r²SCAN run on skutterudite Ru4BaSb12 finished: reflectance at 450 nm = 55 %, reflectance at 550 nm = 51 %, reflectance at 633 nm = 48 %, reflectance at 650 nm = 48 %
r²SCAN run on ScErO2Se [P21/m, #11] finished: electron effective mass at 9° from the c axis = 0.60 m_0, CB effective mass me* at 9° from the a* direction = 0.98 m_0, me* along b = 1.1 m_0
r²SCAN run on Mo3Ta [Cmmm, #65] finished: Bader volume averaged over Ta sites = 15.1 Å3, Bader volume averaged over Mo sites = 16.5 Å3
r²SCAN run on Ni5CaAs3 [Cmcm, #63] finished: 3d orbital population per Ni atom (occupied states) = 8.9, occupied Ni 3d band center relative to the Fermi level = -2.19 eV, 4s orbital population per As atom (occupied states) = 1.7, occupied As 4s band center relative to the Fermi level = -12.45 eV, 4p orbital population per As atom (occupied states) = 4.0, occupied As 4p band center relative to the Fermi level = -4.80 eV